Computed values

bare TiN(100), (2,4-dimethylpentadienyl)(ethylcyclopentadienyl)ruthenium adsorbed on a full inhibitor layer of bis(dimethylamino)dimethylsilane (bound by SiMe2(NMe2)2 → SiC4H12N* + C2H6N*; 1.1 per nm²), less one molecule per cell,, 1.78 nm² cell, gas at 10 Pa
functional: transition-state theory on rev-vdW-DF2//r2SCAN+rVV10
remark: not checked against measurements; its electronic state is in doubt; with estimated vibrations
log10 of the equilibrium fractional coverage by the intact molecule, ignoring reactions (250 °C): -6.3

bare cubic TaN(100), distorted, MoF6 adsorbed, 1.54 nm² cell, gas at 10 Pa
functional: transition-state theory on r2SCAN+rVV10
remark: not checked against measurements; a structure isn't fully relaxed; the ideal slab's distortion is peculiar to this cell
log10 of the equilibrium fractional coverage by the intact molecule, ignoring reactions (250 °C): 0.0

a-Si3N4 surface bearing 4.3 NH2 groups and 4.3 NH groups per nm², SiH3(NSi2H6) adsorbed, 1.16 nm² cell, gas at 10 Pa
functional: transition-state theory on r2SCAN+rVV10
remark: not checked against measurements; one patch of a glass that a learned potential made; the slab has a lower form
log10 of the equilibrium fractional coverage by the intact molecule, ignoring reactions (250 °C): -7.5

a-Si2N2O with NH2, OH and NH surface densities of 1.7, 3.4 and 3.4 nm⁻², (dimethylamino)trimethylsilane adsorbed, 1.18 nm² cell, gas at 10 Pa
functional: transition-state theory on HSE06-D3(BJ)//r2SCAN+rVV10
remark: not checked against measurements; one patch of a glass that a learned potential made; the slab has a lower form
log10 of the equilibrium fractional coverage by the intact molecule, ignoring reactions (250 °C): -6.5

bare Mo(110), H2 adsorbed on a full inhibitor layer of benzaldehyde (bound by benzaldehyde → C7H5O* + ½ H2; 2.0 per nm²), 1.54 nm² cell, gas at 10 Pa
functional: transition-state theory on r2SCAN+rVV10
remark: this method missed its lab check on layers' densities and losses
log10 of the equilibrium fractional coverage by the intact molecule, ignoring reactions (250 °C): -7.1

Si(100) (2×1) reconstructed surface with every dimer atom capped by one Cl, GeH4 adsorbed, 1.18 nm² cell, gas at 10 Pa
functional: transition-state theory on rev-vdW-DF2//r2SCAN+rVV10
remark: not checked against measurements
log10 of the equilibrium fractional coverage by the intact molecule, ignoring reactions (250 °C): -8.6

clean ruthenium (0001) surface, RuO4 adsorbed on a full inhibitor layer of HCOOH (bound by HCOOH → CHO2* + ½ H2; 7.6 per nm²), 1.57 nm² cell, gas at 10 Pa
functional: transition-state theory on r2SCAN+rVV10
remark: not checked against measurements; with estimated vibrations
log10 of the equilibrium fractional coverage by the intact molecule, ignoring reactions (250 °C): 0.0

amorphous SiO2 with 4.1 OH/nm², bis(ethylcyclopentadienyl)ruthenium adsorbed on a full inhibitor layer of hexamethyldisilazane (bound by SiMe3(NHSiMe3) + H* → SiC3H9* + SiC3H11N; 2.8 per nm²), less one molecule per cell,, 1.45 nm² cell, gas at 10 Pa
functional: transition-state theory on rev-vdW-DF2//r2SCAN+rVV10
remark: not checked against measurements; one patch of a glass that a learned potential made; the slab has a lower form; with estimated vibrations
log10 of the equilibrium fractional coverage by the intact molecule, ignoring reactions (250 °C): -8.8